First-principles data

Within r2SCAN, ZrTi2W3N6 [P3m1] is found to have a density of states within about 0.4 eV of the Fermi level of 0.384 states/eV per atom. Within PBE, cubic BaTiO3 [Pm-3m, no. 221] (under uniaxial strain of -2.4% in the [110] direction) is found to have a lowest optical phonon at the zone centre (negative if imaginary) of -265.1 cm⁻¹. Within PBE, Ni8GeSi7 [Pm] is found to have an energy of formation of -0.5 eV/atom. Within r2SCAN, TaGe2 [P6222] (-3% biaxial strain in the (10-10) plane) is found to have a density of states within about 0.2 eV of the Fermi level of 0.323 states/eV per atom, an energy relative to the unstrained cell of 40.02 meV/atom and a mean in-plane stress, positive in tension of -13.79 GPa. Within HSEsol, MnCoOS [Cm] (+2% uniaxial strain along [010]) is found to have a net moment of 0.0 μB/atom. YScInN3 [P-3m1, no. 164] (P-3m1 ordering, 33% unlike pairs) was studied in PBEsol, where its density equals 6.371 g/cm³, its mean distance to the nearest neighbour equals 2.308 Å, its lattice constant a equals 3.319 Å and its lattice constant c equals 15.89 Å. MgZnO2 [R-3m, no. 166] (under biaxial strain of -1.5% in the (0001) plane, other dimensions fixed) was studied in PBE, where its energy relative to the unstrained cell equals 5.920 meV/atom and its mean in-plane stress, positive in tension equals -6.162 GPa. ReSnS2Se2 [P3m1, no. 156] was studied in rev-vdW-DF2, where its density equals 6.699 g/cm³, its mean distance to the nearest neighbour equals 2.541 Å, its lattice constant a equals 3.617 Å, its lattice constant c equals 11.53 Å and its mean distance from the Re site to its 6 nearest neighbours equals 2.497 Å. Ga5AlP6 [P3m1, no. 156] (sheared by +6.75% between the [0001] and [1-100] axes) was studied in GW (G0W0 from PBE), where its calculated smallest direct gap equals 2.330 eV. K4NaAgCl6 [Cmmm, no. 65] (sheared by +3.38% between the [010] and [001] axes) was studied in HSE06@PBE, where its calculated band gap equals 4.3 eV. příbramite (CuSbSe2) [Pnma] (-1.5% biaxial strain in the (001) plane) was studied in PBE, where its mean electron mass equals 0.48 m_e. Sr2RuNbO6 [P4/mmm] was studied in r2SCAN, where its net moment equals 0.1 μB/atom.